First-principles data

Calculations on anticotunnite magnesium silicide with vdW-DF2 yield a mean density of states in a window of roughly ±0.4 eV centred on EF of 0.206 states/eV per atom.

Calculations on a 2D form of BiSbSc2Te6 in Pm, monoclinic (1 ML) with TM yield a calculated band gap of 1.2 eV.

Calculations on PtCuO2 in R-3m with DFT-r2SCAN yield a mean density of states in a window of roughly ±0.4 eV centred on EF of 0.788 states/eV per atom.

Calculations on the (100) surface of NaFeP in P4/nmm (11.3 Å film) with DFT-r2SCAN (remark: doubtful) yield a net spin moment of 0.3 μB per atom.

Calculations on La2Pd5Zn2 in P4/mmm, tetragonal with DFT-PBEsol yield a mean density of states in a window of roughly ±0.4 eV centred on EF of 0.428 states/eV per atom.

With HSEsol, we obtain for the MgNSc2 (11-20) surface in P6_3/mmc, hexagonal (4.8 Å thick layer) a mean density of states in a window of roughly ±0.2 eV centred on EF of 0.737 states/eV per atom.

With DFT-r2SCAN, we obtain for the H_i× defect in IrMoO6Ru in P3m1, trigonal (36-site supercell) a mean density of states in a window of roughly ±0.4 eV centred on EF of 0.207 states/eV per atom and a largest local magnetic moment (spin contribution) of 1.369 μ_B.

With TPSS, we obtain for CsRbMg2P2 in P4mm (remark: doubtful) a harmonic average of the effective mass of holes over crystal directions of 0.782 mₑ.

Calculations on the (101) surface of Li2O in P42/mnm (10.0 Å film) with EV93 yield an EA of 1.2 eV.

With mBEEF, we obtain for CoPt3 in R-3m, rhombohedral a calculated band gap of 0.0 eV.

With DFT (LDA), we obtain for the Nb2Ta (001) surface in I4/mmm, tetragonal (19.7 Å thick layer) a mean density of states in a window of roughly ±0.2 eV centred on EF of 1.310 states/eV per atom.

Calculations on Cu3MgNi2 in R-3m, rhombohedral with MACE-MPA-0 (machine-learned potential) yield an arithmetic mean of the Voigt and Reuss shear moduli of 49.11 GPa, a Hill Young's modulus EH of 129.8 GPa, an elastic constant C11 of 197.4 GPa, an elastic constant C12 of 99.32 GPa, an elastic constant C13 of 66.68 GPa and an elastic constant C33 of 232.2 GPa.

With PBEsol+U, we obtain for the Cu2Se3Si (010) surface in Cc, monoclinic (17.4 Å thick layer) an EA of 4.7 eV.

Calculations on C2CaRu2 in I4/mmm, tetragonal with DFT-HSE06 yield a mean density of states in a window of roughly ±0.4 eV centred on EF of 0.258 states/eV per atom.

With BEEF-vdW, we obtain for C4MoTi3 in C2/m, monoclinic (remark: doubtful: it includes the strain energy of another functional's geometry) a ΔHf of -0.7 eV per atom.

Calculations on the S_Sn× defect (next to 2 S and 4 Te) in Ge3SSn3Te5 in P1, triclinic (24-atom simulation cell, with respect to the elemental phases) with DFT-PBEsol yield a defect formation enthalpy ΔHf of 1.3 eV.